DFT-r2SCAN predicts that an In atom (bonded to 5 O; to 6 O without the defect; 2.49 Å from the defect) at an O vacancy (charge 0; the missing O was bonded to 3 In and 1 Zn; nearest metals In at 2.0 Å, In at 2.2 Å, In at 2.5 Å, Zn at 3.3 Å and In at 3.5 Å) in amorphous ternary oxide containing indium and zinc in a mole ratio of 5 to 1 (remark: not checked against measurements; a learned potential made the glass; it may ionize in a larger cell; with the core hole its sign may differ) has an initial-state In 1s core-level binding energy shift relative to the In average in the defect-free film of 0.37 eV and an initial-state In 1s core-level shift (CLS) from the same atom's binding energy in the pristine structure of 0.22 eV. DFT-r2SCAN gives an In atom (bonded to 5 O and 1 H; to 6 O without the defect; 2.01 Å from the defect) at an O vacancy holding one H (charge +1; as H on metal; the missing O was bonded to 1 In and 2 Ga; nearest metals Ga at 2.0 Å, In at 2.1 Å, Ga at 3.0 Å, Ga at 3.1 Å and Ga at 3.6 Å) in amorphous ternary oxide containing indium and gallium in a mole ratio of 1 to 5 (remark: not checked against measurements; a learned potential made the glass; without the cell's charged background, about 0.2 eV higher per unit of positive charge; with the core hole its sign may differ) an initial-state In 1s core-level binding energy shift relative to the In average in the defect-free film of 0.79 eV and an initial-state In 1s core-level shift (CLS) from the same atom's binding energy in the pristine structure of 0.64 eV.